{"formula": "β-Sn₃N₄", "sg": "P6₃/m", "xc": "PET-OMAD-S (machine-learned potential)", "relative energy E_rel (reference: P31c structure) [meV/atom]": -1.85}
{"formula": "willemite-II Si₃N₄", "xc": "rSCAN", "remark": "doubtful: it includes the strain energy of another functional's geometry", "relative energy E_rel (reference: P31c structure) [meV/atom]": 96.12}
{"formula": "β-Ge₃N₄", "xc": "TPSS", "remark": "doubtful: it includes the strain energy of another functional's geometry", "relative energy E_rel (reference: P31c structure) [meV/atom]": 4.27}